Computed values

We ran DFT (LDA) on Hf0.5Zr0.5O2 in the polar orthorhombic Pca2_1 phase ((111) film at +2% biaxial strain, one quasi-random Hf16Zr16O64 cell, uniform polarization reversal through the tetragonal structure) (remark: the same calculation in r2SCAN+rVV10 missed its lab check; real films switch at far lower fields) and found that its intrinsic coercive field for forward switching, from the steepest slope of the energy path is 11.6 MV/cm and its backward-switching intrinsic E_c, from the steepest gradient of the energy–polarization path is 10.8 MV/cm.

When an O atom (neighbours Ga at 1.81 Å (which has 4 O), In at 2.10 Å (5 O), In at 2.18 Å (5 O), In at 2.61 Å (6 O)) in a-InGaZnO (In:Ga:Zn = 3:2:1) (defect-free, quenched sample 1) is calculated with HSE06 ΔSCF on r²SCAN geometries (remark: not checked against measurements; a learned potential made the glass), the oxygen 1s core-level binding energy minus its mean value in the film without defects is 0.16 eV.

When splitting of chemisorbed Si3H8 into adsorbed SiH3SiH2SiH2 and a hydrogen adatom on Si-terminated MoSi2(112) with the tetragonal structure is calculated with RPBE//rev-vdW-DF2 (remark: the reactant is unbound in this method, so this means little), the E_a from the adsorbed reactant is 0.46 eV.

We ran r²SCAN+rVV10//rev-vdW-DF2 on ligand dissociation (Al(N(CH3)2)3F* → Al(N(CH3)2)2F* + N(CH3)2*) on the Al termination of Al3Ta(110) (remark: this method puts whole depositions too far uphill) and found that its reaction energy at infinite separation of the adsorbed species is -1.02 eV.

We ran a collision-limit estimate on CCSD(T)//PBE0-D3(BJ) with Lindemann falloff on the gas-phase reaction NbH3Cp2 → NbH3Cp + Cp (remark: not checked against measurements) and found that its log10 of the upper-bound first-order rate constant (s⁻¹) at 300 °C under 100 Pa of N2 is -21.9.

We ran r²SCAN+rVV10 on lone Rh adatom on a suspended 1H-MoS2 sheet, one layer thick, strained 2% in biaxial tension, with two nearest S vacancies on opposite surfaces (remark: this method missed its lab check) and found that its adsorption energy at the most stable site, relative to the isolated atom (positive = bound) is 4.81 eV, its energy at the penetration transition state, referenced to the free atom is -3.38 eV, its most favorable site energy measured from bulk rhodium is 0.97 eV, its energy relative to bulk Rh at the transition state for passing through is 2.41 eV, its lowest-energy-site energy with respect to an adatom on the pristine monolayer is -1.72 eV and its energy at the through-sheet saddle point with respect to an adatom on the defect-free sheet is -0.29 eV.

When initially unpassivated, dimerized silicon (100) in the buckled p(2×2) structure, after taking up 1.7 HF per nm² by adsorption (1.18 nm² cell) is calculated with r²SCAN+rVV10 (remark: from a provisional projection), the ⟨ICOHP⟩ of intact Si–Si back bonds, before modification, surface Si sites taking up 1 added F is -5.42 eV and the avg. ICOHP (Si–Si back bonds, intact), after modification, surface Si bound to 1 added F is -5.48 eV.

When HNMe2 adsorbed on bare NiAl(110) (coverage 1.08 per nm², intact) is calculated with vdW-DF2, the d_min(N_ads-Al_surf) is 2.20 Å.